freestanding anatase (I41/amd) TiO2 (101) slab with 6 cation layers, 2×1 cell, bare, doped with 1 Y for Ti and 1 interstitial H per 39 Å² cell, dopants in the outermost cation layer by LDA on r2SCAN+rVV10 geometries (remark: not checked against measurements) → solution energy (taking up bixbyite Y2O3 and H2O and giving off rutile TiO2) -0.329 eV per Y, doping-induced shift of the dopant-side vacuum level relative to the far-side vacuum level -1.46 eV